Calculated properties

Q: What does GGA-PBEsol give for In$_2$NBr [R3m] (1 GPa)?
A: The volume is 23 Å³/atom.